Calculated properties

Within r²SCAN+U, Mo₂O₁₃P₃ (P-1) is found to have a theoretical direct band gap of 0.97 eV.

Within r²SCAN+rVV10, AuCl₆Fr₂Tl (Fm-3m) is found to have a theoretical band gap with SOC of 0.00 eV.

C₂₂H₁₆N₂O₂ (P-1) was studied in HSE, where its theoretical bandgap energy equals 1.8 eV.

C16H21ClNRu (P-1) was studied in r²SCAN+rVV10 shifted to the HSE06 gap, where its RI at 589 nm (vibration direction 26° from b) equals 1.89, its refractive index (589 nm, 23° from c) equals 1.99 and its refractive index at 589 nm for light polarized at 49° to a equals 2.46.

Within r²SCAN, CuMg₃Rh₂ (P4/mmm) is found to have a principal EFG component V_zz at the Rh site of 0.87 ×10²¹ V/m², a Rh-site field-gradient asymmetry parameter of 0.00, a principal EFG component V_zz at the Cu site of -4.11 ×10²¹ V/m², a Cu-site field-gradient asymmetry parameter of 0.00, a size of the Cu NMR quadrupolar coupling C_Q of 21.8 MHz and a highest zero-field quadrupole resonance frequency of the Cu nuclei of 10.9 MHz.

γ''-NbNi₃ (I4/mmm) was studied in r²SCAN, where its principal EFG component V_zz at the Nb site equals -0.31 ×10²¹ V/m², its Nb-site field-gradient asymmetry parameter equals 0.00, its size of the Nb NMR quadrupolar coupling C_Q equals 2.42 MHz and its highest zero-field quadrupole resonance frequency of the Nb nuclei equals 0.404 MHz.

F₃FeI (P2₁/c) was studied in r²SCAN+U, where its max. atomic-sphere spin moment m_s equals 3.88 μB and its ΔE (lowest non-altermagnetic order minus lowest altermagnetic order) equals -5.8 meV per magnetic atom.

Au₄GeIn (C2/m) was studied in r²SCAN, where its mean atoms-in-molecules (AIM) charge on Au equals -0.33 e, its mean atoms-in-molecules (AIM) charge on In equals 0.84 e and its mean atoms-in-molecules (AIM) charge on Ge equals 0.49 e.